Computed values

According to RPBE ΔSCF on r2SCAN+rVV10 geometries, an I atom (bonded to Hf, and to 3 Ru of the surface; one of 2 alike) of intact adsorbed HfI4 on (0001) face of ruthenium with 25% of its hcp hollows filled by oxygen in a 2×2 superstructure (adsorbate coverage of 0.99 per nm²) (remark: its lab check passed, but had no case like this; partly dissociated, with a bond stretched by over 18%; a bond of the surface opens) has an I 3d5/2 BE (vs. E_F, one-point calibration to experiment) of 620.08 eV. At the r²SCAN level, a Ga atom (with a share of the trapped electrons; neighbours O at 1.81, 1.87 and 1.90 Å; nearest metal Zn at 2.40 Å; 4.15 Å from the defect) at interstitial H (charge -1; as a hydroxyl; nearest metals Zn at 2.2 Å, Ga at 2.3 Å, Zn at 2.5 Å, Zn at 2.6 Å and Zn at 2.7 Å) in amorphous gallium-zinc oxide (1:5 Ga:Zn) (remark: such values missed their lab check; a learned potential made the glass; metals trap two of the electrons, and in HSE06 such forms are almost never as stable as charge +1; includes a lasting rearrangement of the glass) shows a ⁷¹Ga C_Q of 21.2 MHz and an asymmetry parameter of the nuclear quadrupole interaction of 0.72.